First-principles data

- thermal ALD Ru on Ru(0001), pulse sequence Ru(CH2CHCHCH2)(CO)3 → O2 → NH3, doses: 10 Pa for 2 s then 100 Pa for 10 s then 100 Pa for 10 s, with 5 s purges: a mean-field microkinetic model on rev-vdW-DF2 (worse than guessing on published processes) (remark: this model missed its lab check; the precursor already loosens a ligand as it lands; the model has no sink for the precursor's carbon, so any that stays limits growth; no sign that the precursor is stable; rests on which adsorbates are assumed to crowd each other; the precursor may go on decomposing, so the real window may end far lower; the film may be impure) highest temperature of the ALD window (scanned from 50 to 400 °C) 400 °C